Simulation summary

LaInSeTe (R3m, rhombohedral) was studied in DFT-PBE, where its C13 equals 21.49 GPa, its C33 equals 46.71 GPa, its C44 equals 20.89 GPa, its ν (Hill average) equals 0.263, its v_L (polycrystal) equals 3.156 km s⁻¹ and its speed of sound (shear waves, polycrystal) equals 1.789 km s⁻¹.
Na3Li3Bi2 (P3m1) (on the lattice of Na3Li3Sb2) was studied in HSE06@PBE, where its theoretical bandgap equals 0.76 eV.
Within SCAN, LiPt2Sn (P63/mmc) (remark: doubtful) is found to have an average DOS within approximately ±0.2 eV of the Fermi level of 0.377 states/eV per atom.
A two-dimensional structure of ScSbSeTe₂ was studied in DFT (LDA) (remark: doubtful), where its ionization potential equals 5.05 eV.
Within PET-OMat-S (machine-learned potential), Ca₃Ag₃P₂As (P6̄, hexagonal) is found to have a bulk modulus B of 64 GPa.
CuAlTe₂ (R3̄m, rhombohedral) was studied in SevenNet-l3i5 (machine-learned potential), where its G_Hill equals 22.32 GPa, its Young's modulus E in the Hill approximation equals 59.46 GPa, its C11 equals 101.7 GPa, its C12 equals 39.63 GPa, its C13 equals 39.92 GPa and its C33 equals 89.28 GPa.
Within DFT-PBE, MoNbN2 (P-6m2) is found to have a V/N of 10.4 Å3/atom.
Within r²SCAN+SOC, Ta₄AlC₃ MAX phase (under biaxial strain of -1.2% in the (0001) plane) is found to have an average DOS within approximately ±0.4 eV of the Fermi level of 0.296 states/eV per atom.